Computed values

InGaZnO₄ in the amorphous phase, Ga atom (bonded to 4 O; 3.38 Å from the defect) at an O vacancy holding one H (charge -1; as H on metal; the missing O was bonded to 1 In, 2 Ga and 1 Zn; nearest metals Ga at 2.0 Å, Zn at 2.0 Å, Ga at 2.2 Å, In at 2.4 Å and Zn at 3.3 Å) by HSE06 on r2SCAN geometries (remark: such values missed their lab check; a learned potential made the glass; it may ionize in a larger cell; metals trap two of the electrons, and in HSE06 such forms are almost never as stable as charge +1) -> C_Q (e²qQ/h) of ⁷¹Ga -17.3 MHz